Calculated properties

With MACE-MPA-0 (machine-learned potential), we obtain for barium titanium tantalum oxide (Ba2TiTaO6) (space group Fm-3m, No. 225) a wavenumber of the lowest-lying optical phonon at the Brillouin zone centre (negative if imaginary) of 117.0 cm-1.